Task: estimate the r²SCAN result for HfTa(AsO4)3 (R3c).
Answer: formation energy -2.14 eV/atom

Task: estimate the r2SCAN+rVV10 result for TaNb2Te2Se4 (P3m1).
Answer: formation energy -0.78 eV/atom

Task: estimate the r²SCAN result for Sc2MgCo2 (P4/m).
Answer: formation energy -0.11 eV/atom

Q: What does r2SCAN+rVV10 give for Sr3Ce2ZrP6 (C2/m)?
A: The formation energy is -1.48 eV/atom.